First-principles data

formula	symmetry	case	theory	result
rhombohedral Hf3Si3N8	R-3m	-	MACE-MPA-0 (machine-learned potential)	lowest zone-center optical phonon frequency (negative if imaginary) 93.76 cm-1
CsCl-type AuMg	-	+2.25% (001) biaxial strain, out-of-plane dimension fixed	SOGGA	lowest zone-center optical phonon frequency (negative if imaginary) 192.5 cm-1
trigonal W2TiSiC4	P3m1	-1% equibiaxial strain in (0001)	DFT-PBEsol	lowest zone-center optical phonon frequency (negative if imaginary) 60.36 cm-1
orthorhombic Hf2ZrTa3Fe6	Cmmm	-	DFT (r2SCAN)	lowest zone-center optical phonon frequency (negative if imaginary) 90.27 cm-1
monoclinic Al2BNP2	Cm	-	DFT-PBEsol	lowest zone-center optical phonon frequency (negative if imaginary) 158.5 cm-1
rhombohedral ordered Sn0.2Si0.3Ge0.5	R3m	-	DFT (r2SCAN)	lowest zone-center optical phonon frequency (negative if imaginary) 40.41 cm-1; lattice thermal conductivity (κxx + κyy + κzz)/3 at room temperature 28.84 W/(m·K); phonon thermal conductivity κph in the plane normal to c at room temperature 34.20 W/(m·K); phonon thermal conductivity along the c-axis at room temperature 18.14 W/(m·K); isotropic average of the lattice thermal conductivity tensor at room temperature in the absence of isotopic disorder 33.61 W/(m·K)
Rb4AuI3	Cmmm	-	DFT-PBEsol	lowest zone-center optical phonon frequency (negative if imaginary) 21.28 cm-1; average ε∞ 3.062; mean long-wavelength refractive index 1.750
tetragonal AgZn2GaSe4	I-42m	+2.4% [110] uniaxial strain	DFT (r2SCAN)	lowest zone-center optical phonon frequency (negative if imaginary) 45.88 cm-1